Simulation summary

compound & symmetry & system & functional & result \\
\hline
ordered Ta0.5Nb0.5WSe0.5S3.5 & Pm & - & r²SCAN+D3(BJ) & mean distance from Se to its 3 nearest neighbours 2.539 Å; mean distance from S to its 3 nearest neighbours 2.439 Å \\
Hg2MgS2Se (11-20) & P3m1 & 4.2 Å film & HSE06 hybrid DFT & calculated band gap 3.3 eV \\